indium phosphide (F-43m), Ni substituting for In at the P core of a 90° Shockley partial, Burgers vector 1/6⟨112⟩, line along ⟨110⟩, glide plane (111), core structure: glide set, with the double-period reconstruction, one defect per 16.7 Å of line by HSE06 on r2SCAN geometries (remark: not checked against measurements; includes the potential of a charged line, which depends on the cell) => charge transition level ε(-1/-2) at the dislocation core, relative to the bulk VBM 1.13 eV
silicon (Fd-3m), interstitial Hf at the perfect 60° dislocation, Burgers vector 1/2⟨110⟩, line along ⟨110⟩, glide plane (111), core structure: glide set, with a 5/7 ring and its core atoms paired along the line, one defect per 15.4 Å of line by r2SCAN meta-GGA (remark: not checked against measurements) => charge transition level ε(+1/0) in the bulk, relative to the VBM 0.63 eV, charge transition level ε(0/-1) in the bulk, relative to the VBM 0.72 eV